Mn3Co4Ge (Cmcm) by PET-OMat-S (machine-learned potential) → vt (polycrystal) 3.378 km/s, Debye temperature (elastic) 496.7 K
GaSSe (P1) by DFT (PBEsol) → vt (polycrystal) 1.998 km/s, Debye temperature (elastic) 232.1 K
Al₂Fe₉Pt (P3̄m1), constrained to the Fe₉Al₂In lattice by DFT (PBEsol) → vt (polycrystal) 2.484 km/s, Debye temperature (elastic) 361.2 K
BGaN₂ (P4̄m2) by r2SCAN meta-GGA → vt (polycrystal) 5.847 km/s, Debye temperature (elastic) 946.7 K
IrSn (R3̄m) by optB88-vdW → vt (polycrystal) 1.800 km/s, Debye temperature (elastic) 228.1 K
Ag₃NbS₂Se₂ (Cmm2) by DFT (PBEsol) → vt (polycrystal) 1.669 km/s, Debye temperature (elastic) 184.9 K
InPRb (C2/m) by r2SCAN meta-GGA → vt (polycrystal) 2.124 km/s, Debye temperature (elastic) 227.4 K
Co₈W (I4/mmm) by r2SCAN meta-GGA → vt (polycrystal) 2.919 km/s, Debye temperature (elastic) 431.2 K
FeIr4Mg3 (P4/mmm) by DFT (PBEsol) → vt (polycrystal) 2.620 km/s, Debye temperature (elastic) 360.1 K
Ag₃NbPdPt (C2/m) by SevenNet-0 (machine-learned potential) → vt (polycrystal) 1.688 km/s, Debye temperature (elastic) 221.7 K
HPRb (P1) by r2SCAN meta-GGA → vt (polycrystal) 1.349 km/s, Debye temperature (elastic) 147.4 K
Ba₂Cd₂Cu₂Te₅ (C2/m) by r2SCAN meta-GGA → vt (polycrystal) 1.641 km/s, Debye temperature (elastic) 172.0 K
GaO₄V (Pnc2) by r2SCAN meta-GGA → vt (polycrystal) 3.682 km/s, Debye temperature (elastic) 576.1 K
LaRb₂Te₄Y (P2/m) by DFT (PBEsol) → vt (polycrystal) 1.800 km/s, Debye temperature (elastic) 177.5 K
CuInPdZr (P4̄3m) by PET-OMAD-S (machine-learned potential) → vt (polycrystal) 2.130 km/s, Debye temperature (elastic) 278.8 K
CdO₃Sr₂ (C2/c) by MACE-MPA-0 (machine-learned potential) → vt (polycrystal) 3.035 km/s, Debye temperature (elastic) 397.3 K